Calculated properties

According to r²SCAN+U, KPuVO5 (C2/c) has a formation energy of -2.8 eV atom⁻¹.

According to r2SCAN meta-GGA, Ru3Se8 (R-3) has a formation energy of -0.4 eV atom⁻¹.

At the r2SCAN meta-GGA level, TaMnPt6 (P4/mmm) shows a formation energy of -0.7 eV atom⁻¹.

According to r2SCAN meta-GGA, Y6InAl (P4/mmm, #123) has a formation energy of -0.3 eV atom⁻¹.

According to r2SCAN meta-GGA, NaBaBS3 (C2/m) has a formation energy of -1.5 eV atom⁻¹.

At the r2SCAN meta-GGA level, La2Mn3Si5 (P-1) shows a formation energy of -0.5 eV atom⁻¹.

At the r²SCAN+rVV10 level, BaHg3Sb (I4mm) shows a formation energy of -0.5 eV atom⁻¹.

According to r2SCAN meta-GGA, ScNbNi2Sn2 (R3m) has a formation energy of -0.6 eV atom⁻¹.

At the r2SCAN meta-GGA level, TbMn2 (Cmcm, #63) shows a formation energy of -0.1 eV atom⁻¹.

According to r2SCAN meta-GGA, Rb4(O2)3 (P1, #1) has a formation energy of -1.0 eV atom⁻¹. Experimentally, Rb2O3 (I-43d) has a formation enthalpy of -527.5 kJ/mol (298 K).

According to r²SCAN+rVV10, InPo (P63/mmc, #194) has a formation energy of -0.3 eV atom⁻¹.

At the r²SCAN+U level, BiCu3Ni4O12 (Im-3, #204) shows a formation energy of -0.9 eV atom⁻¹.

According to r²SCAN+rVV10, CsK2Sr2Cl7 (C2/m, #12) has a formation energy of -2.5 eV atom⁻¹.

At the r2SCAN meta-GGA level, Y2MgPtO6 (P21/c, #14) shows a formation energy of -2.8 eV atom⁻¹.

At the r²SCAN+U level, ZnVP2O7 (P21/c) shows a formation energy of -2.4 eV atom⁻¹.

At the r2SCAN meta-GGA level, YGaSi (I41md, #109) shows a formation energy of -0.7 eV atom⁻¹.

At the r2SCAN meta-GGA level, SrRh2Zn9 (I41/amd) shows a formation energy of -0.3 eV atom⁻¹.

According to r2SCAN meta-GGA, Nb6RhSn (Pm-3) has a formation energy of -0.2 eV atom⁻¹.

According to r²SCAN+U, NaPuVBr6 (P-31c, #163) has a formation energy of -1.7 eV atom⁻¹.

According to r²SCAN+U, Mg2CoV2O8 (Cmce, #64) has a formation energy of -2.5 eV atom⁻¹.

At the r2SCAN meta-GGA level, Mg2Rh3Ga2 (C2/m, #12) shows a formation energy of -0.6 eV atom⁻¹.

According to r2SCAN meta-GGA, VFeNiPt (I-4m2) has a formation energy of -0.3 eV atom⁻¹.

According to r2SCAN meta-GGA, HfZr5Ti2 (Immm, #71) has a formation energy of 0.1 eV atom⁻¹.

According to r2SCAN meta-GGA, NdPaO4 (R-3m, #166) has a formation energy of -4.0 eV atom⁻¹.

At the r2SCAN meta-GGA level, Bi2Cu2ThO4Te2 (I4/mmm, #139) shows a formation energy of -1.6 eV atom⁻¹.

At the r²SCAN+rVV10 level, CsCd2Zn2As3 (P4mm) shows a formation energy of -0.4 eV atom⁻¹.

According to r2SCAN meta-GGA, LaY3B24 (P4/mmm, #123) has a formation energy of -0.5 eV atom⁻¹.

At the r2SCAN meta-GGA level, BaReO4F (C2/m, #12) shows a formation energy of -2.5 eV atom⁻¹.

According to r2SCAN meta-GGA, Dy2ReB6 (Pbam, #55) has a formation energy of -0.7 eV atom⁻¹.

According to r2SCAN meta-GGA, CuInZrSe3 (P21/m) has a formation energy of -0.9 eV atom⁻¹.

At the r2SCAN meta-GGA level, Sc2ZnAl5 (Pbam) shows a formation energy of -0.5 eV atom⁻¹.

According to r²SCAN+U, Sm3Fe5O12 garnet has a formation energy of -2.6 eV atom⁻¹.